First-principles data

DFT-r2SCAN run on CsSrH3 (Pm-3m) finished: volume = 22.9 Å³ per atom
DFT-HSE06 run on Mo4AlSn (I422) (remark: without LO-TO splitting) finished: highest zone-center phonon frequency = 453 cm⁻¹
DFT-r2SCAN run on NbMoSiC3 (P3m1) finished: density of states within about 0.4 eV of the Fermi level = 0.340 states/eV per atom
DFT-PBEsol run on Cu2Sn2Te3 (P2_1/c), at 4 GPa finished: computed band gap = 0.00 eV